Relaxed structures from a DFT study of interstitial Si near the interface of HfO2/SiO2 on Si(001)

They can include metastable forms and reference structures, such as a clean host or a free molecule. Learned potentials proposed many of the starting structures, and made any amorphous part.

A periodic cell (H4Hf33O130Si123), relaxed in r2SCAN:
290
Lattice="10.8885 0 0 0 10.8885 0 1.0762 -0.3654 37.9438" pbc="T T T"
O 2.897 2.721 0.125
O 8.358 8.107 0.194
Si 4.067 3.854 0.296
Si 9.5 9.264 0.277
Si 1.636 1.72 0.398
Si 2.043 7.032 0.378
Si 4.144 9.37 0.403
Si 7.248 6.96 0.498
Si 7.548 1.789 0.559
Si 9.222 3.564 0.587
Si 0.282 8.134 1.537
Si 2.868 0.038 1.592
Si 5.712 2.771 1.642
Si 8.517 0.013 1.712
Si 3.062 5.452 1.727
Si 5.671 8.181 1.731
Si 0.143 2.749 1.833
Si 8.355 5.37 1.785
Si 4.309 1.364 2.958
Si 9.825 6.78 2.987
Si 1.572 9.52 2.982
Si 7.069 9.559 3.037
Si 1.594 4.14 3.062
Si 6.968 4.092 3.143
Si 4.383 6.794 3.122
Si 9.824 1.286 3.18
Si 5.663 0.014 4.367
Si 2.966 2.72 4.36
Si 8.387 2.695 4.42
Si 0.249 5.475 4.428
Si 2.949 8.179 4.37
Si 8.441 8.15 4.352
Si 5.686 5.451 4.518
Si 0.295 10.822 4.473
Si 4.319 9.53 5.746
Si 1.643 1.354 5.77
Si 7.019 1.352 5.757
Si 4.291 4.063 5.781
Si 9.767 4.077 5.757
Si 1.605 6.833 5.762
Si 7.095 6.82 5.787
Si 9.773 9.483 5.774
Si 2.984 -0.001 7.141
Si 8.397 -0.016 7.082
Si 0.246 2.711 7.104
Si 5.676 2.711 7.116
Si 8.428 5.432 7.143
Si 2.947 5.456 7.105
Si 0.24 8.144 7.141
Si 5.694 8.173 7.111
Si 9.75 1.343 8.447
Si 4.35 1.36 8.498
Si 1.598 4.097 8.454
Si 7.036 4.064 8.478
Si 4.324 6.793 8.465
Si 9.778 6.792 8.512
Si 1.604 9.509 8.483
Si 7.059 9.536 8.465
Si 5.718 -0.008 9.838
Si 11.09 -0.033 9.802
Si 8.384 2.683 9.826
Si 2.99 2.77 9.797
Si 5.676 5.43 9.829
Si 11.14 5.423 9.846
Si 2.98 8.153 9.839
Si 8.396 8.172 9.833
Si 1.609 1.364 11.039
Si 7.049 1.327 11.246
Si 4.339 4.092 11.238
Si 9.738 4.061 11.154
Si 1.617 6.786 11.201
Si 7.01 6.821 11.17
Si 4.381 9.504 11.183
Si 9.735 9.521 11.228
Si 2.994 0.061 12.378
Si 11.127 2.646 12.402
Si 8.382 5.47 12.476
Si 11.133 8.152 12.537
Si 5.689 2.699 12.599
Si 3 5.489 12.601
Si 5.695 8.143 12.624
Si 8.349 -0.069 12.653
Si 1.586 4.012 13.733
Si 1.689 9.574 13.715
Si 9.816 1.308 13.845
Si 4.303 1.292 13.908
Si 7.042 4.138 13.882
Si 9.741 6.801 13.878
Si 4.268 6.888 14.075
Si 7.022 9.453 14.126
Si 8.756 3.01 15.007
Si 10.965 5.192 15.022
Si 0.534 0.133 15.109
Si 2.639 2.44 15.091
Si 3.299 8.785 15.225
Si 5.128 10.388 15.212
Si 5.881 5.675 15.275
Si 8.226 7.793 15.413
O 1.558 1.315 15.579
O 9.861 4.087 15.592
O 7.051 6.708 15.765
H 0.829 5.839 16.121
O 8.09 2.255 16.282
O 3.079 3.099 16.51
O 11.136 10.194 16.502
H 5.405 -0.065 16.613
O 5.218 5.113 16.662
O 2.528 8.753 16.71
O 8.907 8.056 16.892
Si 1.232 9.359 17.508
Si 7.942 2.576 17.841
O 9.989 5.846 17.939
Si 2.54 3.279 18.024
O 1.077 4.015 18.013
O 6.491 3.283 18.054
Si 5.341 4.423 18.106
Si 9.793 7.443 18.108
O 11.247 8.141 18.113
O 9.251 3.385 18.362
O 7.886 1.127 18.549
Si 10.485 4.438 18.582
O 3.853 4.039 18.663
O 1.729 10.275 18.741
O 2.372 1.898 18.82
O 5.919 5.465 19.225
O 9.044 7.702 19.548
Si 1.715 0.705 19.683
O 6.512 10.163 19.898
Si 7.313 0.676 19.975
O 11.042 1.121 20.03
O 10.667 4.622 20.17
O 6.38 1.896 20.517
Si 6.412 5.268 20.733
O 8.584 0.54 21.002
O 2.52 0.483 21.056
O 7.798 4.548 21.067
Si 9.313 7.977 21.127
Si 10.084 1.076 21.319
Hf 6.08 8.839 21.28
O 6.314 6.7 21.437
O 10.453 9.001 21.43
O 5.294 4.129 21.484
O 3.479 5.961 21.661
Hf 9.761 4.519 21.864
O 7.959 8.49 21.918
Si 6.176 2.62 21.973
O 9.414 6.593 22.027
O 4.191 8.508 21.977
O 1.618 7.803 22.135
O 9.93 2.5 22.157
O 2.754 3.322 22.202
Si 3.817 4.504 22.259
Si 3.097 7.37 22.401
O 10.731 0.273 22.56
O 4.959 1.748 22.675
O 6.092 10.105 22.728
Hf 3.059 0.983 22.91
O 11.302 4.913 23.151
Hf 11.517 9.254 23.154
Hf 7.617 6.746 23.299
O 2.455 9.988 23.568
Hf 6.65 0.784 23.833
O 1.496 1.902 23.823
O 6.398 5.174 23.752
O 3.835 4.695 23.894
O 8.819 4.892 23.906
O 5.98 7.74 24.038
O 3.375 7.305 24.059
Hf 4.494 9.388 24.147
Hf 10.402 1.545 24.236
Hf 1.817 3.885 24.197
O 8.384 1.787 24.409
O 11.419 7.836 24.637
Hf 10.416 6.018 24.785
O 8.772 7.48 24.774
Hf 7.335 3.69 24.86
O 10.615 10.55 24.884
Hf 5.036 6.124 24.994
O 5.99 2.129 25.11
O 3.619 0.795 25.227
O 10.939 3.267 25.336
O 6.039 10.332 25.307
O 1.398 5.588 25.488
O 2.6 3.223 25.994
O 5.508 4.291 25.98
Hf 2.125 7.447 25.995
O 3.667 8.913 26.032
Hf 4.412 2.485 26.26
O 6.767 6.305 26.275
O 3.758 6.225 26.558
O 9.783 6.02 26.663
O 8.442 9.778 26.716
O 7.884 3.665 26.817
Hf 8.308 7.608 26.786
Hf 2.947 10.602 26.844
O 1.341 0.868 26.906
O 1.201 9.181 26.905
Hf 10.379 10.424 26.883
O 9.874 1.504 26.997
Hf 0.883 2.797 27.203
Hf 6.513 10.403 27.241
O 4.71 0.855 27.52
O 6.505 8.471 27.665
Hf 6.508 4.91 27.792
O 1.859 6.953 28.099
O 9.947 7.99 28.072
O 7.271 1.118 28.228
O 4.931 3.425 28.208
O 10.335 3.959 28.246
Hf 8.832 2.534 28.338
O 2.269 3.787 28.395
Hf 3.243 5.548 28.476
O 7.984 6.167 28.553
Hf 9.924 5.912 28.802
O 5.183 6.172 28.901
O 2.696 9.791 28.874
Hf 11.685 8.582 29.019
O 10.564 10.39 28.956
Hf 5.678 1.913 29.271
O 0.934 1.915 29.408
O 7.255 3.503 29.396
O 5.5 10.211 29.413
Hf 5.847 8.022 29.498
O 3.846 1.455 30
O 11.047 6.994 30.165
O 9.254 1.943 30.263
Hf 2.401 2.934 30.274
O 2.968 5.112 30.398
Hf 3.714 10.28 30.43
O 7.469 8.081 30.479
Hf 10.905 0.547 30.636
O 9.547 4.723 30.767
O 4.438 8.387 30.886
O 0.903 9.413 30.938
O 5.866 2.597 31.27
Hf 7.953 3.299 31.4
O 1.968 0.931 31.618
O 1.077 3.736 31.65
Si 10.597 4.541 31.974
Si 7.746 8.43 32.027
O 3.51 3.397 32.135
O 7.104 5.001 32.078
Hf 11.19 7.909 32.187
O 9.881 0.173 32.322
O 2.418 7.249 32.288
O 7.468 10.004 32.262
O 9.207 7.913 32.352
Hf 2.529 5.219 32.467
O 7.792 1.758 32.63
Si 4.863 2.647 32.565
O 11.259 5.843 32.648
O 3.298 9.877 32.611
Si 8.391 0.298 32.924
O 4.33 1.155 32.933
O 6.518 7.648 32.856
Si 2.818 0.507 32.958
O 4.756 5.981 32.964
Hf 4.077 7.976 33.011
O 9.782 3.605 33.06
Si 6.405 5.972 33.131
O 5.479 3.375 33.884
O 11.267 8.744 33.98
O 2.005 0.757 34.302
O 2.466 5.219 34.426
O 8.215 0.077 34.536
O 7.23 5.836 34.529
Si 10.014 3.429 34.724
O 3.431 7.635 34.847
O 11.538 2.856 35.041
O 8.814 2.504 35.245
O 3.508 2.568 35.331
O 9.682 4.906 35.281
O 9.303 7.466 35.262
Si 1.994 1.94 35.426
Si 5.13 2.834 35.403
Si 10.794 8.148 35.395
O 6.21 1.603 35.547
Si 8.534 6.056 35.488
Si 2.464 6.453 35.467
Si 7.816 1.255 35.568
O 11.851 6.981 35.768
O 5.458 3.841 36.641
O 10.839 9.235 36.627
O 1.901 1.252 36.89
O 2.904 5.868 36.916
O 7.911 5.977 36.983
O 8.184 0.776 37.054
H 5.867 9.569 37.13
H 10.78 3.615 37.197
O 4.137 7.867 37.874

A periodic cell (H4Hf33O130Si123), relaxed in r2SCAN:
290
Lattice="10.8885 0 0 0 10.8885 0 1.0762 -0.3654 37.9438" pbc="T T T"
O 2.85 2.739 0.136
O 8.311 8.119 0.196
Si 4.032 3.862 0.277
Si 9.46 9.268 0.263
Si 1.593 1.735 0.409
Si 2.002 7.044 0.366
Si 4.098 9.387 0.394
Si 7.514 1.797 0.548
Si 7.202 6.967 0.49
Si 9.183 3.582 0.584
Si 0.242 8.146 1.531
Si 2.827 0.054 1.596
Si 5.676 2.783 1.63
Si 8.484 0.026 1.704
Si 3.03 5.468 1.713
Si 5.628 8.199 1.722
Si 0.099 2.77 1.838
Si 8.313 5.385 1.785
Si 4.269 1.385 2.955
Si 9.782 6.799 2.985
Si 1.527 9.537 2.98
Si 7.026 9.58 3.027
Si 6.923 4.107 3.139
Si 1.555 4.166 3.055
Si 4.34 6.814 3.114
Si 9.78 1.305 3.18
Si 8.397 8.175 4.349
Si 5.623 0.036 4.364
Si 2.924 2.746 4.355
Si 8.343 2.716 4.423
Si 0.21 5.498 4.426
Si 2.907 8.2 4.369
Si 0.254 -0.044 4.474
Si 5.643 5.475 4.513
Si 4.276 9.556 5.744
Si 1.6 1.383 5.768
Si 6.971 1.376 5.762
Si 4.243 4.093 5.779
Si 9.724 4.103 5.756
Si 7.051 6.847 5.784
Si 1.561 6.859 5.764
Si 9.726 9.51 5.774
Si 2.942 0.031 7.14
Si 8.353 0.012 7.09
Si 0.204 2.74 7.109
Si 5.625 2.743 7.117
Si 2.904 5.486 7.111
Si 8.384 5.463 7.144
Si 5.652 8.203 7.114
Si 11.085 8.174 7.143
Si 4.3 1.395 8.504
Si 9.705 1.376 8.455
Si 1.551 4.131 8.463
Si 6.984 4.098 8.475
Si 4.281 6.827 8.471
Si 9.733 6.824 8.515
Si 1.557 9.546 8.48
Si 7.015 9.565 8.476
Si 5.68 0.039 9.844
Si 11.044 -0.002 9.812
Si 8.332 2.722 9.827
Si 2.935 2.8 9.813
Si 5.634 5.464 9.837
Si 2.937 8.2 9.838
Si 8.356 8.203 9.848
Si 11.091 5.459 9.857
Si 1.542 1.403 11.06
Si 4.294 4.124 11.243
Si 9.673 4.102 11.161
Si 1.568 6.84 11.196
Si 6.973 6.849 11.185
Si 4.336 9.561 11.181
Si 9.689 9.557 11.248
Si 7.011 1.371 11.262
Si 2.952 0.115 12.391
Si 11.031 2.673 12.418
Si 8.339 5.503 12.519
Si 5.653 2.745 12.618
Si 2.947 5.534 12.582
Si 5.663 8.202 12.607
Si 11.092 8.193 12.559
Si 8.31 -0.022 12.681
Si 1.497 4.07 13.684
Si 1.65 9.626 13.725
Si 4.263 1.347 13.926
Si 9.754 1.343 13.925
Si 7.003 4.163 13.934
Si 9.709 6.842 13.915
Si 4.241 6.936 14.024
Si 6.978 9.498 14.14
Si 2.586 2.55 15.04
Si 0.537 0.197 15.148
Si 8.674 3.02 15.132
Si 10.906 5.205 15.057
Si 3.265 8.79 15.195
Si 5.074 10.423 15.224
Si 5.849 5.765 15.254
Si 8.21 7.859 15.451
O 1.546 1.407 15.575
O 9.8 4.112 15.646
O 7.033 6.77 15.774
H 0.79 5.823 16.159
O 7.997 2.309 16.439
O 2.948 3.386 16.384
H 5.348 -0.046 16.629
O 5.107 5.281 16.62
O 11.201 10.274 16.559
O 2.479 8.654 16.66
O 8.894 8.138 16.929
Si 1.295 9.384 17.52
Si 2.481 3.418 17.932
Si 7.786 2.765 17.972
O 9.988 5.98 18.041
O 6.345 3.5 18.082
O 0.969 4.016 18.09
Si 5.202 4.651 18.089
Si 9.768 7.575 18.188
O 11.221 8.284 18.212
O 9.127 3.554 18.41
O 2.595 1.931 18.525
O 3.708 4.263 18.601
Si 10.408 4.536 18.669
O 2.007 10.271 18.669
O 7.613 1.442 18.871
O 5.746 5.712 19.193
Si 2.07 0.772 19.507
O 8.997 7.898 19.608
O 11.425 1.202 19.88
O 6.687 10.215 20.126
Si 7.586 0.65 20.249
O 10.561 4.674 20.252
O 9.106 0.416 20.748
Si 6.131 5.319 20.709
O 2.961 0.655 20.839
O 7.443 4.335 20.873
Si 10.518 1.075 21.183
Si 9.156 8.022 21.219
O 5.073 4.246 21.36
O 6.365 6.727 21.44
Hf 5.945 8.874 21.388
O 6.989 1.605 21.496
O 3.118 5.83 21.633
O 4.093 8.264 21.668
O 10.295 8.955 21.732
O 9.184 6.535 21.943
Hf 9.822 4.481 22.032
O 10.377 2.454 22.067
Si 7.457 3.147 22.118
O 1.526 7.769 22.148
O 7.835 8.597 22.077
O 2.71 3.19 22.201
Si 3.708 4.439 22.179
Si 3.002 7.28 22.331
O 11.223 0.262 22.391
O 5.371 10.378 22.617
Hf 3.126 1.058 22.793
Hf 0.718 9.244 23.194
O 11.356 4.89 23.26
O 2.649 9.977 23.343
Hf 7.631 6.811 23.382
Hf 6.524 0.966 23.642
O 4.734 1.938 23.69
O 6.493 5.182 23.678
O 3.786 4.696 23.817
O 1.684 1.793 23.91
O 8.911 5.028 24.033
O 3.383 7.304 24.003
O 5.878 7.749 23.962
Hf 10.524 1.484 24.09
O 8.519 1.621 24.072
Hf 1.886 3.806 24.281
Hf 4.44 9.326 24.268
Hf 7.48 3.625 24.736
O 11.539 7.815 24.723
O 8.812 7.538 24.841
O 10.764 10.526 24.811
Hf 5.044 5.996 24.903
Hf 10.48 6.059 24.87
O 6.245 10.18 24.937
O 3.762 0.301 25.256
O 11.015 3.092 25.321
O 6.561 1.686 25.602
O 1.418 5.473 25.6
O 5.631 4.086 25.718
Hf 4.599 2.252 25.986
O 2.747 3.039 25.992
Hf 2.201 7.323 26.054
O 3.757 8.734 26.124
O 6.71 6.324 26.248
O 3.816 6.013 26.498
O 8.636 9.75 26.581
O 9.806 6.02 26.703
O 7.98 3.689 26.811
Hf 8.306 7.6 26.839
Hf 6.831 10.625 26.801
O 1.5 0.774 26.948
Hf 10.543 10.407 26.854
O 9.97 1.446 27.04
O 1.298 9.094 26.954
Hf 3.041 10.439 27.017
Hf 0.968 2.711 27.229
O 4.81 0.707 27.467
O 6.522 8.784 27.613
Hf 6.533 4.825 27.697
O 5.03 3.305 28.019
O 1.996 6.922 28.13
O 9.95 7.937 28.139
O 7.361 1.058 28.236
O 10.401 3.926 28.235
Hf 8.862 2.52 28.318
O 2.308 3.767 28.379
Hf 3.349 5.498 28.494
O 7.973 6.128 28.51
Hf 9.909 5.846 28.827
O 5.231 6.263 28.839
O 10.632 10.336 28.92
O 2.783 9.681 28.98
Hf 0.827 8.503 29.055
Hf 5.674 1.759 29.222
O 0.937 1.876 29.378
O 7.26 3.448 29.373
Hf 5.788 8.195 29.409
O 5.495 10.44 29.758
O 3.765 1.478 29.901
Hf 2.389 2.928 30.25
O 11.103 6.89 30.163
O 9.278 1.916 30.256
O 3.03 5.049 30.409
O 7.389 8.092 30.41
Hf 10.884 0.512 30.611
Hf 3.694 10.342 30.575
O 9.511 4.688 30.764
O 4.441 8.406 30.907
O 11.731 9.351 30.947
O 5.815 2.547 31.228
Hf 7.907 3.243 31.36
O 1.953 0.85 31.62
O 1.046 3.715 31.627
Si 10.562 4.502 31.973
Si 7.707 8.371 31.97
O 7.081 4.928 32.084
O 3.455 3.324 32.156
Hf 11.155 7.847 32.186
O 9.864 0.134 32.302
O 2.395 7.19 32.267
O 9.166 7.817 32.255
O 7.466 9.932 32.285
Si 4.828 2.581 32.529
Hf 2.503 5.166 32.468
O 7.755 1.698 32.593
O 11.223 5.793 32.672
O 3.223 9.811 32.704
O 6.496 7.58 32.81
Si 8.375 0.25 32.908
O 4.287 1.073 32.872
Si 2.758 0.453 33
O 4.728 5.916 32.968
Hf 4.064 7.918 32.974
O 9.76 3.562 33.062
Si 6.377 5.916 33.114
O 5.447 3.295 33.858
O 11.2 8.72 33.961
O 1.944 0.75 34.326
O 2.436 5.183 34.43
O 8.207 0.06 34.53
O 7.187 5.804 34.526
Si 9.975 3.415 34.72
O 3.411 7.6 34.831
O 11.5 2.855 35.061
O 8.774 2.493 35.247
O 3.479 2.53 35.331
O 9.64 4.889 35.282
O 9.259 7.445 35.258
Si 1.952 1.939 35.44
Si 5.103 2.795 35.385
Si 2.437 6.436 35.45
Si 10.752 8.125 35.382
Si 8.489 6.036 35.48
Si 7.791 1.232 35.559
O 6.181 1.565 35.554
O 11.82 6.967 35.749
O 5.425 3.816 36.617
O 10.801 9.218 36.613
O 1.855 1.259 36.908
O 2.865 5.868 36.914
O 7.869 5.972 36.981
O 8.161 0.764 37.052
H 5.819 9.591 37.125
H 10.75 3.642 37.202
O 4.088 7.887 37.869

A periodic cell (H4Hf33O130Si123, charge +2), relaxed in r2SCAN:
290
Lattice="10.8885 0 0 0 10.8885 0 1.0762 -0.3654 37.9438" pbc="T T T"
O 2.84 2.722 0.075
O 8.314 8.101 0.144
Si 4.017 3.847 0.277
Si 9.447 9.267 0.257
Si 1.583 1.727 0.399
Si 1.997 7.054 0.379
Si 4.095 9.381 0.392
Si 7.199 6.968 0.497
Si 7.502 1.799 0.558
Si 9.172 3.579 0.58
Si 0.235 8.155 1.534
Si 2.823 0.049 1.592
Si 5.665 2.781 1.638
Si 8.475 0.021 1.703
Si 3.024 5.462 1.71
Si 5.627 8.2 1.725
Si 0.097 2.771 1.828
Si 8.312 5.385 1.786
Si 4.264 1.378 2.961
Si 9.783 6.798 2.99
Si 1.528 9.538 2.988
Si 7.027 9.575 3.035
Si 6.924 4.105 3.144
Si 1.554 4.16 3.057
Si 4.343 6.807 3.115
Si 9.783 1.3 3.175
Si 5.627 0.034 4.372
Si 2.926 2.744 4.362
Si 8.35 2.711 4.427
Si 0.216 5.497 4.431
Si 2.913 8.195 4.373
Si 8.402 8.174 4.358
Si 0.257 -0.041 4.481
Si 5.648 5.474 4.521
Si 1.607 1.382 5.779
Si 6.981 1.371 5.772
Si 4.251 4.09 5.788
Si 9.733 4.099 5.765
Si 7.059 6.845 5.795
Si 1.571 6.854 5.773
Si 9.735 9.508 5.783
Si 4.285 9.55 5.753
Si 8.365 0.008 7.106
Si 0.218 2.741 7.124
Si 5.639 2.743 7.126
Si 2.916 5.483 7.126
Si 5.666 8.203 7.13
Si 2.955 0.03 7.15
Si 8.397 5.462 7.154
Si 0.209 8.172 7.152
Si 4.319 1.395 8.515
Si 9.721 1.374 8.469
Si 1.568 4.129 8.487
Si 7.002 4.096 8.489
Si 4.3 6.822 8.485
Si 9.749 6.822 8.529
Si 1.573 9.542 8.49
Si 7.033 9.558 8.5
Si 11.063 -0.006 9.824
Si 8.354 2.725 9.843
Si 2.962 2.799 9.834
Si 2.958 8.198 9.848
Si 5.703 0.046 9.861
Si 5.657 5.463 9.857
Si 11.106 5.463 9.879
Si 8.377 8.192 9.877
Si 1.568 1.395 11.071
Si 9.69 4.105 11.188
Si 1.592 6.844 11.214
Si 6.999 6.83 11.225
Si 4.361 9.559 11.187
Si 7.039 1.378 11.284
Si 4.328 4.122 11.27
Si 9.716 9.555 11.269
Si 2.977 0.105 12.402
Si 11.064 2.676 12.426
Si 2.974 5.538 12.596
Si 8.355 5.479 12.581
Si 5.692 8.213 12.621
Si 11.124 8.198 12.586
Si 8.344 -0.015 12.7
Si 5.695 2.75 12.657
Si 1.533 4.064 13.697
Si 1.682 9.633 13.761
Si 4.296 1.332 13.927
Si 9.8 1.35 13.939
Si 9.748 6.837 13.943
Si 7.037 4.132 14.041
Si 4.265 6.95 14.03
Si 7.014 9.508 14.157
Si 2.643 2.55 15.043
Si 10.952 5.198 15.076
Si 0.586 0.229 15.173
Si 8.754 2.986 15.219
Si 3.298 8.796 15.226
Si 5.107 10.425 15.246
Si 5.876 5.807 15.273
Si 8.254 7.876 15.464
O 1.595 1.435 15.642
O 9.867 4.105 15.731
O 7.081 6.789 15.79
H 0.863 5.821 16.158
O 3.089 3.407 16.366
O 8.231 2.208 16.582
O 11.225 10.302 16.593
H 5.377 -0.03 16.651
O 5.103 5.456 16.677
O 2.512 8.679 16.712
O 8.918 8.137 16.977
Si 1.312 9.405 17.537
Si 2.648 3.447 17.908
O 6.519 3.64 17.883
Si 7.891 2.803 18.036
O 10.078 5.973 18.021
O 1.118 4.015 18.098
Si 5.336 4.725 18.071
Si 9.816 7.563 18.195
O 11.241 8.32 18.275
O 2.789 1.953 18.508
O 9.259 3.541 18.566
O 3.865 4.278 18.629
Si 10.554 4.548 18.628
O 1.996 10.307 18.718
O 7.453 1.689 19.12
O 5.978 5.68 19.229
Si 2.142 0.843 19.449
O 9.045 7.773 19.669
O 0.655 1.436 19.812
O 6.718 10.217 20.068
O 10.776 4.792 20.225
Si 7.626 0.669 20.329
O 9.223 0.322 20.386
Si 6.388 5.328 20.738
O 3.003 0.691 20.831
Si 10.492 1.109 20.953
O 7.823 4.682 21.13
Si 9.228 8.026 21.246
O 5.279 4.267 21.359
O 6.377 6.816 21.432
Hf 6.049 8.968 21.377
O 3.31 5.929 21.509
O 10.337 9.029 21.674
O 7.279 1.239 21.805
Hf 9.743 4.491 21.778
O 10.089 2.42 21.912
O 4.201 8.417 21.89
Si 3.848 4.511 22.048
O 1.626 7.807 22.022
O 2.9 3.221 22.093
O 9.373 6.623 22.143
O 7.886 8.606 22.108
O 11.276 0.305 22.154
Si 3.087 7.319 22.291
O 5.293 10.604 22.638
Hf 3.37 1.117 22.681
O 11.305 4.841 23.134
Hf 0.801 9.265 23.062
Hf 7.569 6.708 23.271
O 2.672 10.117 23.298
O 6.253 5.164 23.556
Hf 6.763 0.927 23.701
O 5.117 2.356 23.659
O 3.75 4.798 23.721
Hf 10.752 1.376 23.794
O 1.808 1.866 23.762
O 8.837 4.807 23.983
O 3.342 7.334 23.99
O 5.886 7.729 23.99
Si 6.234 3.607 24.105
O 8.744 1.412 24.226
Hf 1.914 3.894 24.159
Hf 4.465 9.363 24.153
O 11.492 7.832 24.573
Hf 10.416 6.084 24.66
O 10.873 10.516 24.685
O 8.697 7.445 24.764
Hf 4.952 6.115 24.939
O 6.327 10.133 24.874
O 3.885 0.462 25.142
O 10.833 3.075 25.143
Hf 8.676 3.163 25.247
O 1.342 5.5 25.465
O 5.487 4.041 25.567
O 6.592 1.585 25.763
O 2.702 3.061 25.909
Hf 2.099 7.363 25.969
O 3.672 8.807 26.004
Hf 4.589 2.216 26.109
O 6.612 6.251 26.255
O 9.748 5.949 26.544
O 3.711 6.062 26.478
O 8.624 9.73 26.51
Hf 10.488 10.489 26.747
O 1.44 0.814 26.81
Hf 8.262 7.559 26.764
Hf 6.815 10.604 26.809
O 9.826 1.552 26.935
O 1.203 9.125 26.858
Hf 2.984 10.457 26.937
O 7.95 3.663 26.99
Hf 0.968 2.739 27.218
O 4.75 0.614 27.497
O 6.49 8.732 27.575
Hf 6.494 4.854 27.771
O 5.1 3.215 27.979
O 1.887 6.959 28.047
O 9.886 7.873 28.041
O 10.395 3.911 28.171
O 7.386 0.972 28.324
O 2.339 3.778 28.318
Hf 8.874 2.44 28.522
Hf 3.247 5.576 28.51
O 7.946 6.104 28.48
Hf 9.894 5.827 28.769
O 5.174 6.235 28.813
O 10.566 10.376 28.814
O 2.706 9.738 28.868
Hf 11.615 8.523 28.971
Hf 5.678 1.691 29.296
O 0.922 1.876 29.268
Hf 5.747 8.216 29.403
O 7.267 3.384 29.451
O 5.455 10.419 29.779
O 3.738 1.481 29.881
O 11.051 6.894 30.078
Hf 2.358 2.938 30.226
O 9.338 1.898 30.365
O 2.929 5.06 30.378
O 7.336 8.075 30.396
Hf 3.604 10.32 30.529
Hf 10.889 0.467 30.616
O 9.486 4.668 30.693
O 4.317 8.381 30.811
O 11.687 9.342 30.865
O 5.787 2.521 31.25
Hf 7.869 3.253 31.472
O 1.912 0.845 31.568
O 0.998 3.667 31.595
Si 10.524 4.481 31.921
Si 7.669 8.334 31.966
O 3.426 3.33 32.103
O 7.017 4.936 32.086
O 2.343 7.178 32.245
O 9.127 7.757 32.205
Hf 11.117 7.835 32.172
O 9.848 0.06 32.263
O 7.452 9.895 32.279
Si 4.778 2.572 32.539
Hf 2.461 5.156 32.496
O 7.739 1.638 32.574
O 11.193 5.777 32.6
O 3.155 9.805 32.634
O 4.228 1.062 32.839
O 6.427 7.57 32.781
Si 8.368 0.198 32.918
O 4.66 5.911 32.95
Si 2.707 0.447 32.978
O 9.684 3.575 33.011
Hf 4.001 7.914 32.976
Si 6.31 5.913 33.135
O 5.409 3.29 33.845
O 11.139 8.705 33.921
O 1.881 0.748 34.285
O 2.384 5.189 34.428
O 8.21 0.034 34.53
O 7.127 5.813 34.527
Si 9.931 3.415 34.704
O 3.349 7.601 34.794
O 11.462 2.854 34.997
O 8.724 2.483 35.18
O 9.589 4.897 35.224
O 9.203 7.451 35.212
O 3.444 2.515 35.268
Si 1.912 1.933 35.426
Si 5.072 2.772 35.39
Si 10.692 8.132 35.373
O 6.151 1.535 35.5
Si 8.443 6.042 35.484
Si 2.38 6.44 35.466
Si 7.765 1.215 35.556
O 11.758 6.96 35.697
O 5.411 3.798 36.597
O 10.774 9.224 36.585
O 1.829 1.257 36.883
O 2.825 5.888 36.91
O 8.146 0.782 37.043
O 7.849 5.966 36.98
H 5.815 9.584 37.118
H 10.707 3.62 37.175
O 4.092 7.877 37.843
